With transition-state theory on RPBE with r2SCAN+rVV10's prefactor, we obtain for a single Ti adatom at a close-packed step on vicinal Cu(100) (remark: the same calculation in r2SCAN+rVV10 missed its lab check on barriers; the prefactor is assumed, and may be tenfold off) a rate constant k(25 °C) per path for descent of the step by the exchange mechanism of 2.8e+07 s⁻¹, a rate constant k(100 °C) per path for descent of the step by the exchange mechanism of 2.9e+08 s⁻¹, a rate constant k(250 °C) per path for descent of the step by the exchange mechanism of 4.3e+09 s⁻¹ and a rate constant k(400 °C) per path for descent of the step by the exchange mechanism of 1.9e+10 s⁻¹.
With RPBE, we obtain for a single Ru adatom on W(110) with Zr in a quarter of its top layer (remark: not checked against measurements; the added element's arrangement is assumed) an Ea for hopping along the fast-diffusion direction of 1.700 eV.
Calculations on the C_O–B_Si center in quartz (SiO2) [No. 154] (charge +1, C1 symmetry, atom: the defect's B, with 2 O and 1 C as neighbours) with r2SCAN yield an Einstein frequency along the stiffest axis (all other atoms fixed) of 1215 cm^-1, a second-highest vibrational wavenumber from the single-atom partial Hessian (all other atoms frozen) of 1033 cm^-1 and an Einstein wavenumber along the softest principal axis (all other atoms fixed) of 610 cm^-1.
With rev-vdW-DF2 on r2SCAN+rVV10 geometries, we obtain for one CO molecule in organosilicate glass (SiCOH) in porous form (methyl:Si = 2:3, cell formula Si27C18O45H54) (at the bottleneck of one simulation cell, centered 3.03 Å from the nearest atom of the unperturbed glass, shortest guest–host contact O···H 2.97 Å) (remark: not checked against measurements; the glass is a bond-switching model; the gas only turns or shifts at the saddle; the top is approximate, as no saddle converged) an Ea for permeation (highest transition state on the easiest route through the glass vs. the free gas) of -0.12 eV and a diffusion activation energy ED (maximum along the most favourable pathway through the glass, measured from the most stable site) of 0.08 eV.
With PBEsol, we obtain for wurtzite Al0.67Sc0.33N with substitutional Mg on 12.5% of cations, charge-compensated by N vacancies on 4.17% of the N sublattice (0 GPa, Al26Sc16Mg6N46 quasirandom supercell, single configuration) (remark: the same calculation in r2SCAN+rVV10 missed its lab check) an ε∞ (E ⊥ c) of 5.55 and an optical dielectric constant along the c-axis of 6.10.
With r2SCAN, we obtain for an O atom (bonded to 3 Ga; 2.71 Å from the defect) at interstitial H (charge -1; as a hydroxyl; nearest metals Ga at 2.3 Å, Ga at 2.5 Å, Ga at 2.6 Å, Ga at 2.9 Å and Ga at 3.2 Å) in a-Ga2O3 (remark: such values missed their lab check; a learned potential made the glass; metals trap two of the electrons, and in HSE06 such forms are almost never as stable as charge +1; includes a lasting rearrangement of the glass) a NQCC C_Q for ¹⁷O of 5.81 MHz and an EFG tensor asymmetry of 0.30.
With RPBE ΔSCF on r2SCAN+rVV10 geometries, we obtain for a surface Ru atom (bonded to H and 9 Ru, and to Si of the adsorbate; 0.1 Å above the adsorbate-free surface's top heavy atom; one of 3 alike) beside the adsorbed product of the step SiH3* → SiH2* + H* (earlier: SiH4 dissociates at its bond to H) on bare Ru(0001) (coverage 0.99 per nm²) (remark: its lab check passed, but had no case like this; the product may have lower forms) a Ru 3d5/2 core-level binding energy (CLBE, Fermi-level reference, aligned to one measured peak) of 279.67 eV and a Ru 3d5/2 binding energy shift relative to the substrate peak of -0.33 eV.
With r2SCAN+SOC + Boltzmann transport with a constant mean free path, we obtain for Al3Ir [P63/mmc] (r2SCAN structure) (remark: the same calculation in r2SCAN missed its lab check; a component's sign depends on the scattering that is assumed) an initial slope dρ_H/dB of the ordinary Hall resistivity for B ∥ a at 295 K (negative if electron-like) of -2.40 ×10⁻¹⁰ m³/C, a low-field ordinary Hall coefficient RH at 295 K for B ∥ c of 11.0 ×10⁻¹⁰ m³/C and a low-field ordinary Hall constant at 295 K, averaged over field directions (positive if hole-like) of 2.06 ×10⁻¹⁰ m³/C.
With LAK ΔSCF on r2SCAN geometries, we obtain for a random atom in a-InGaZnO4 (pristine structure) (remark: not checked against measurements; a learned potential made the glass) an avg. ΔBE(O 1s) (7 sites bonded to 1 In + 1 Ga + 2 Zn, vs. mean O BE of the defect-free film) of 0.02 eV, a Zn 2p XPS binding-energy shift from the element's mean in the defect-free film (16-site average) of -0.09 eV, a shift in Zn 2p core-electron binding energy (ΔCEBE) from the Zn average of the film without defects, minimum of 16 sites of -0.55 eV, a Zn 2p core-level binding energy shift relative to the Zn average in the defect-free film (maximum over 16 sites) of 0.65 eV, a 1σ spread of the Zn 2p core-level binding-energy shift over 16 sites of 0.34 eV and an average Zn 2p binding energy shift of the 10 Zn atoms coordinated by 4 O, with respect to the Zn average in the defect-free film of -0.10 eV.
With HSE06 + Boltzmann transport with a constant mean free path, we obtain for Sc2Pt3Si2 [Pbam] (r2SCAN structure, axes c < a < b) (remark: the same calculation in r2SCAN missed its lab check; the mean Hall coefficient's sign depends on the scattering that is assumed; so anisotropic that a polycrystal's value can lie far from the mean) an initial slope dρ_H/dB of the ordinary Hall resistivity for B ∥ a at 295 K (negative if electron-like) of 37.0 ×10⁻¹⁰ m³/C, an ordinary RH at 295 K (H ∥ b, low-field limit, negative if electron-like) of -19.5 ×10⁻¹⁰ m³/C, a low-field ordinary Hall coefficient RH at 295 K for B ∥ c of -1.09 ×10⁻¹⁰ m³/C and a low-field ordinary Hall constant at 295 K, averaged over field directions (positive if hole-like) of 5.46 ×10⁻¹⁰ m³/C.
With r2SCAN+rVV10, we obtain for the reaction Si2H6(g) → Si2H5* + H* (dissociative adsorption) at two neighbouring top atoms (bare Si and bare Si) on otherwise H-passivated Si(111) surface (1.15 nm² surface cell) (remark: not checked against measurements) a ΔE_ads before reaction (negative if bound) of -0.28 eV and a reaction energy ΔE, separated reactants → product of -2.61 eV.
With RPBE ΔSCF on r2SCAN+rVV10 geometries, we obtain for a surface Mo atom (bonded to 10 Mo, and to Mo of the adsorbate; 0.1 Å below the adsorbate-free surface's top heavy atom; one of 2 alike) beside the adsorbed product of the step MoCl3* → MoCl2* + Cl* (earlier: MoCl5 dissociates at its bond to Cl, then the fragment gives Cl to the face) on clean (110) surface of molybdenum (surface coverage 0.89 nm⁻²) (remark: its lab check passed, but had no case like this; the product may have lower forms) a Mo 3d5/2 core-level binding energy (CLBE, Fermi-level reference, aligned to one measured peak) of 227.45 eV and a Mo 3d5/2 binding energy shift relative to the substrate peak of -0.44 eV.